Computed values

crystal	space group	method	remark	energy of mixing from RbMgF3 and NaMgF3 in the Pm-3m structure [meV/atom]
RbNa3Mg4F12	Im-3m	vdW-DF-cx	doubtful: it includes the strain energy of another functional's geometry	4.322